Computed values

- ScAl2Ge in P4/mmm: r2SCAN interband contribution to ε_2 at 3 eV 14, interband contribution to ε_2 at 5 eV 10
- Sr2PtZn in Amm2, #38: r2SCAN interband contribution to ε_2 at 3 eV 5.7, interband contribution to ε_2 at 5 eV 2.7
- Ta2NiRu in I4/mmm, #139: r2SCAN interband contribution to ε_2 at 0.5 eV 66, interband contribution to ε_2 at 0.75 eV 55, interband contribution to ε_2 at 1 eV 49, interband contribution to ε_2 at 1.25 eV 35, interband contribution to ε_2 at 1.5 eV 31, interband contribution to ε_2 at 2 eV 30
- Zn3Sb2 in P-42_1m, #113: r2SCAN interband contribution to ε_2 at 0.5 eV 8.3, interband contribution to ε_2 at 0.75 eV 7.2, interband contribution to ε_2 at 1 eV 7.0, interband contribution to ε_2 at 1.25 eV 7.1, interband contribution to ε_2 at 1.5 eV 9.8, interband contribution to ε_2 at 2 eV 18
- Ti2Mn3Co in R-3m: r2SCAN interband contribution to ε_2 at 3 eV 15, interband contribution to ε_2 at 5 eV 9.0
- CaMgIn2 in Pnma: r2SCAN interband contribution to ε_2 at 3 eV 12, interband contribution to ε_2 at 5 eV 3.3
- La3Ir2Al4 in C2/m, #12: r2SCAN interband contribution to ε_2 at 3 eV 12, interband contribution to ε_2 at 5 eV 7.3
- SrMg6In6 in Immm, #71: r2SCAN interband contribution to ε_2 at 0.5 eV 139, interband contribution to ε_2 at 0.75 eV 91, interband contribution to ε_2 at 1 eV 53, interband contribution to ε_2 at 1.25 eV 41, interband contribution to ε_2 at 1.5 eV 35, interband contribution to ε_2 at 2 eV 28
- TaNb6Ge in R-3m, #166: r2SCAN interband contribution to ε_2 at 0.5 eV 118, interband contribution to ε_2 at 0.75 eV 81, interband contribution to ε_2 at 1 eV 68, interband contribution to ε_2 at 1.25 eV 48, interband contribution to ε_2 at 1.5 eV 35, interband contribution to ε_2 at 2 eV 23
- LaRu2Ga5 in Immm, #71: r2SCAN interband contribution to ε_2 at 0.5 eV 64, interband contribution to ε_2 at 0.75 eV 51, interband contribution to ε_2 at 1 eV 35, interband contribution to ε_2 at 1.25 eV 27, interband contribution to ε_2 at 1.5 eV 24, interband contribution to ε_2 at 2 eV 16
- Mn2Pd6B in P4/mmm, #123: r2SCAN interband contribution to ε_2 at 3 eV 9.5, interband contribution to ε_2 at 5 eV 5.8
- LaPt2Sn in P63/mmc: r2SCAN interband contribution to ε_2 at 0.5 eV 59, interband contribution to ε_2 at 0.75 eV 27, interband contribution to ε_2 at 1 eV 19, interband contribution to ε_2 at 1.25 eV 12, interband contribution to ε_2 at 1.5 eV 9.5, interband contribution to ε_2 at 2 eV 8.1